DFT results

At the DFT (PBE) level, ScCu$_4$Al$_8$ intermetallic (space group I4/mmm) shows a volume of 15.0 Å³/atom.
According to DFT (PBEsol), MnAu$_2$ intermetallic (space group I4/mmm) has a volume of 16.2 Å³/atom.